Simulation summary

We ran rigid-ion Morse (force field) on monoclinic ordered Ba0.2Sr0.8O (space group C2/m, #12) (remark: without LO-TO splitting) and found that its highest optical phonon frequency at Γ is 446 1/cm.
When Ta2Co3Cu (space group R-3m) (+4.5% shear strain between [0001] and [1-100]) is calculated with CHGNet 0.3.0 (machine-learned potential) (remark: without LO-TO splitting), the highest optical phonon frequency at Γ is 288 1/cm.
We ran DFT (PBEsol) on Y2B3C (space group Imm2) (remark: without LO-TO splitting) and found that its highest optical phonon frequency at Γ is 788 1/cm.
When orthorhombic Ti2Rh2Co3Ni (space group Fmmm, #69) (-1.2% [001] uniaxial strain) is calculated with DFT (PBEsol) (remark: without LO-TO splitting), the highest optical phonon frequency at Γ is 296 1/cm.
We ran DFT (PBEsol) on In2Al3P4Sb (space group R3m) (remark: without LO-TO splitting) and found that its highest optical phonon frequency at Γ is 438 1/cm.
We ran r2SCAN meta-GGA on trigonal Ge5SnS5Te (space group P3m1, #156) (remark: doubtful: it relaxed to a cell whose proportions differ from the given one's by over 8%; without LO-TO splitting) and found that its highest optical phonon frequency at Γ is 340 1/cm.
When rhombohedral ordered KSn0.5Ge0.5Br3 (space group R3, #146) (constrained to the Ag2SnGeBr6 lattice) is calculated with r2SCAN meta-GGA (remark: doubtful: this method may have relaxed the cell to another structure than the given one; without LO-TO splitting), the highest optical phonon frequency at Γ is 186 1/cm.
We ran r2SCAN meta-GGA on orthorhombic CaMg2CdO4 (space group Cmmm, #65) (under biaxial strain of -1.5% in the (001) plane) (remark: without LO-TO splitting) and found that its highest optical phonon frequency at Γ is 602 1/cm.